When the (100) surface of CaRh2Al2 [P4/nmm] (8.5 Å film) is calculated with DFT-LDA (remark: doubtful: it includes the strain energy of another functional's geometry), the surface energy per unit area is 1.73 J m-2. When the (001) surface of TaNiB [Cmcm] (9.1 Å film) is calculated with CHGNet 0.3.0 (machine-learned potential), the surface energy per unit area is 2.10 J m-2. When Ga2CaSr2Ge2(010) surface [Immm] (11.6 Å thick film) is calculated with GGA-PBEsol, the surface energy per unit area is 0.93 J m-2. When Pd3Co3Fe(010) surface [Imm2] (5.3 Å thick film) is calculated with GGA-PBEsol, the surface energy per unit area is 2.40 J m-2. We ran vdW-DF2 on Ga4PtRu3(10-10) surface [R-3m] (6.1 Å thick film) (remark: doubtful: it includes the strain energy of another functional's geometry) and found that its surface energy per unit area is 1.14 J m-2. We ran BEEF-vdW on the (010) surface of InGa4As5 [Cm] (4.1 Å film) (remark: doubtful: it includes the strain energy of another functional's geometry) and found that its surface energy per unit area is 0.45 J m-2. We ran GGA-PBEsol on the (100) surface of HfAgZn [I4mm] (7.6 Å film) and found that its surface energy per unit area is 1.78 J m-2. We ran N12 on the (100) surface of Ca2Ir2Al3 [C2/m] (9.4 Å film) (remark: doubtful: it includes the strain energy of another functional's geometry) and found that its surface energy per unit area is 1.44 J m-2. When InRuO4(001) surface [P2/c] (5.2 Å thick film) is calculated with r2SCAN meta-GGA (remark: not the ground state), the surface energy per unit area is 1.38 J m-2. We ran r2SCAN meta-GGA on IrNb(001) surface [P21/m] (4.9 Å thick film) (remark: doubtful: it includes the strain energy of another functional's geometry) and found that its surface energy per unit area is 2.12 J m-2. When the (100) surface of Fr2WOCl5 [I4mm] (14.3 Å film) is calculated with GGA-PBEsol (remark: doubtful: the cell isn't fully relaxed), the surface energy per unit area is 0.09 J m-2. When Zn3Co2Hf3(10-10) surface [P-62m] (17.4 Å thick film) is calculated with vdW-DF3-opt1 (remark: doubtful: it includes the strain energy of another functional's geometry), the surface energy per unit area is 2.44 J m-2.